Calculated properties

tetragonal Al (space group I4/mmm, #139) / rSCAN / DOS within ~0.4 eV of E_F 0.358 states/eV per atom
rhombohedral TiSc₂B₆ (space group R3̄m, #166) / GGA-PBEsol / DOS within ~0.4 eV of E_F 0.270 states/eV per atom / G_Hill 225.0 GPa / E_VRH 503.2 GPa / highest phonon frequency at q = 0 for the cell used in the calculation 831.6 1/cm / TiB₂–ScB₂ mixing energy (P6/mmm endmembers as reference) 17.45 meV per atom / VRH Poisson's ratio 0.118